Calculated properties

## trigonal Ba7Al13 (No. 164), r2SCAN structure
HSE06 hybrid DFT results
mean Fermi velocity: 6.64 ×10⁵ m/s

## orthorhombic MgGa2 (No. 55), r2SCAN structure, axes c < a < b
DFT (PBEsol) results
mean Fermi velocity: 8.11 ×10⁵ m/s

## kingstonite (Rh3S4) (C2/m), r2SCAN structure, axes c < a < b
DFT (PBEsol) results
mean Fermi velocity: 2.50 ×10⁵ m/s

## rammelsbergite (nickel diarsenide) (No. 58), r2SCAN structure, axes c < a < b
HSE06 hybrid DFT results
mean Fermi velocity: 6.80 ×10⁵ m/s

## orthorhombic La3Ru8B6 (No. 69), r2SCAN structure, axes a < b < c
LAK results
mean Fermi velocity: 2.86 ×10⁵ m/s

## TiCr2 (Fd-3m), r2SCAN structure
HSE06 hybrid DFT results
mean Fermi velocity: 6.13 ×10⁵ m/s

## hexagonal Zr3O (No. 182), r2SCAN structure
LAK results
mean Fermi velocity: 2.76 ×10⁵ m/s

## orthorhombic Rb2Au3 (No. 71), r2SCAN structure, axes a < b < c
LAK results
mean Fermi velocity: 10.2 ×10⁵ m/s

## tetragonal Y2BiO2 (No. 139), r2SCAN structure
r2SCAN meta-GGA results
mean Fermi velocity: 12.4 ×10⁵ m/s

## orthorhombic Zr3Rh5 (No. 63), r2SCAN structure, axes b < c < a
r2SCAN meta-GGA results
mean Fermi velocity: 3.93 ×10⁵ m/s

## tetragonal SrPd2P2 (No. 139), r2SCAN structure
r2SCAN meta-GGA results
mean Fermi velocity: 6.88 ×10⁵ m/s

## hexagonal LaRh3Si2 (No. 191), r2SCAN structure
DFT (PBEsol) results
mean Fermi velocity: 7.81 ×10⁵ m/s